Computed values

Formula; Space group; Functional; Result
N3RuSr3; P63/m, No. 176; r²SCAN; "Sr-4d N(EF) per eV per Sr atom 0.20; Ru-4d N(EF) per eV per Ru atom 0.27; N-2p N(EF) per eV per N atom 0.085"
Br2Cl4SeTl2; I4/mmm, No. 139; r²SCAN+rVV10; ΔHf -0.77 eV per atom